Simulation summary

Crystal & Space group & System & Method & Calculated band gap [eV] \\
\hline
MgCdSTe & P3m1 & +3% (0001) biaxial strain & GW (G₀W₀@PBE) & 1.59 \\
zinc orthotellurate & R3 & -3.6% (0001) biaxial strain & PBE+D3(BJ) & 1.19 \\